Computed values

DFT (PBEsol) gives an Ir_Co center (13-fold site) in Fe7Co5Pd2 (space group P4/mmm, No. 123) (dopant: Ir, 10%) a DOS near EF (about ±0.4 eV) of 0.879 states/eV per atom, a spin polarization near EF of -52.62 %, a total magnetization of the cell of 56.51 Bohr magnetons and a largest local magnetic moment (spin contribution) of 2.933 Bohr magnetons.
r2SCAN meta-GGA gives a Zn_Cu center in Cu2CrGaO4 (space group C2/m, No. 12) (1 in every 8 substituted) a lattice constant a of 5.118 Å, a unit cell dimension b of 2.981 Å, a unit-cell edge length c of 11.48 Å, a doped-site bond distance d_avg, averaged over the 2 nearest neighbours of 1.958 Å and a relative change in mean atomic volume of 0.874 %.